{"formula": "gaseous Hf(NMe2)(OEt)", "case": "name: (dimethylamido)(ethoxo)hafnium", "xc": "ωB97M-V without VV10//ωB97X-D3(BJ)", "remark": "not checked against measurements", "orientationally averaged static electronic polarizability [Å^3]": 21.2}
{"formula": "single Sn atom on freestanding pristine monolayer GaSe", "xc": "HSE06+rVV10 on r²SCAN+rVV10 geometries", "remark": "the same calculation in r2SCAN+rVV10 missed its lab check; may not be converged", "E_TS (through-sheet penetration, free atom = 0) [eV]": 0.21}
{"formula": "gaseous LaHEt2⁻", "case": "doublet, anion of: diethylhydridolanthanum", "xc": "ωB97X-D3(BJ)", "r(La-H) (center to ligand) [Å]": 2.236, "r(La-C) (center to ligand) [Å]": 2.524, "∠C–La–C [degrees]": 105, "θ_min(C–La–H) [degrees]": 107, "maximum bond angle θ(C-La-H) [degrees]": 113}
{"formula": "isolated slab with 5 metal-atom layers built from bulk P21/c HfO2 in the (111) orientation", "case": "with 1 HCl taken up on each face per 49 Å² cell", "xc": "r²SCAN on r²SCAN+rVV10 geometries", "remark": "not checked against measurements; sensitive to the arrangement of H", "absolute vacuum-level difference between the two surfaces [eV]": 0.00}